Calculated properties

When S at the O position (site 1 of 3) in WO<sub>3</sub> (Pbcm, orthorhombic) (1 of 24 replaced) is calculated with LDA (remark: doubtful: it includes the strain energy of another functional's geometry), the substitution energy is 3.87 eV.